First-principles data

formula; space group; functional; remark; energy of mixing from MgB2 and TiB2 in the P6/mmm structure [meV/atom]
MgTi3B8; P6/mmm; LDA; doubtful: it includes the strain energy of another functional's geometry; 46.23